the reaction HI* → H* + I* on Mo(110) precovered with 1.7 C6H6 per nm², 1.75 nm² cell
functional: harmonic transition-state theory on optB88-vdW//rev-vdW-DF2
remark: the same calculation in rev-vdW-DF2 missed its lab check on clean surfaces' barriers; any barrier to entering the layer is left out
log10 of the probability of reaction per impinging gas molecule at 300 °C, provided the layer does not block it: 0.0

the reaction IrCp(CO)2* → IrCp(CO)* + CO* on Ir(211) precovered with 7.7 O per nm², 1.82 nm² cell
functional: harmonic transition-state theory on r2SCAN+rVV10//rev-vdW-DF2
remark: the same calculation in rev-vdW-DF2 missed its lab check on clean surfaces' barriers; may be too fast, as any rise to the separated fragments isn't counted
log10 of the probability of reaction per impinging gas molecule at 300 °C, provided the layer does not block it: 0.0

(CH3)3CNH2* → CH3C(CH2)(CH3)NH2* + H* on Rh(111) with 2.5 Me-amd per nm², 1.57 nm² cell, Me-amd: N,N'-dimethylacetamidinate
functional: harmonic transition-state theory on RPBE//rev-vdW-DF2
remark: any barrier to entering the layer is left out; may be too fast, as any rise to the separated fragments isn't counted
log10 of the probability of reaction per impinging gas molecule at 300 °C, provided the layer does not block it: -22.9

reaction Ru(acac)2(CO)2* → Ru(acac)2(CO)* + CO* on Ru(10-15) precovered with 4.1 CH3 per nm², 1.69 nm² cell, acac: acetylacetonate
functional: harmonic transition-state theory on rev-vdW-DF2
remark: this method missed its lab check on clean surfaces' barriers; any barrier to entering the layer is left out; may be too fast, as any rise to the separated fragments isn't counted
log10 of the probability of reaction per impinging gas molecule at 300 °C, provided the layer does not block it: 0.0

reaction TiCpCl3* → TiCl3* + (Cp)* on Si-terminated C54-TiSi2(111) precovered with 7.3 CH3 per nm², 1.36 nm² cell
functional: harmonic transition-state theory on RPBE//rev-vdW-DF2
remark: the surface itself rearranges; counts from the reactant's rearranged layer; the top may be too high, as its layer is in a higher form than the reactant's; may include a further rebuilding of the surface; only an estimate, as no saddle converged; may be too fast, as any rise to the separated fragments isn't counted
log10 of the probability of reaction per impinging gas molecule at 300 °C, provided the layer does not block it: -38.1

dissociation of adsorbed Si2Cl6 into SiCl2SiCl3* and Cl* on Si-terminated CoSi2(111) bearing 1.3 ⁱPr-amd per nm², 1.49 nm² cell, iPr-amd: N,N'-diisopropylacetamidinate
functional: harmonic transition-state theory on RPBE//rev-vdW-DF2
remark: may be too fast, as any rise to the separated fragments isn't counted
log10 of the probability of reaction per impinging gas molecule at 300 °C, provided the layer does not block it: -24.0